Calculated properties

Task: estimate the PBEsol result for a (100)-oriented surface of HfZrAg (P4/nmm) (d_slab = 6.2 Å).
Answer: DOS within ~0.2 eV of E_F 1.121 states/eV per atom